Computed values

At the PET-OMat-S (machine-learned potential) level, Sn$_2$Ir$_2$Mg (space group P$\bar{3}$m1) (+1.5% biaxial strain in the (11-20) plane) (remark: without LO-TO splitting) shows a highest-frequency Γ mode without LO–TO splitting of 286 cm⁻¹. At the DFT-PBEsol level, Rb2InScS4 (space group P2/m) (remark: without LO-TO splitting) shows a highest-frequency Γ mode without LO–TO splitting of 300 cm⁻¹. According to DFT (r2SCAN), Y$_2$La$_3$Mg (space group P4/mmm) (+1.5% uniaxial strain along [110]) (remark: doubtful: it relaxed to a cell whose proportions differ from the given one's by over 8%; without LO-TO splitting) has a highest-frequency Γ mode without LO–TO splitting of 208 cm⁻¹. According to DFT-PBEsol, HgMg$_4$SSe$_4$ (space group R3m) (remark: without LO-TO splitting) has a highest-frequency Γ mode without LO–TO splitting of 358 cm⁻¹.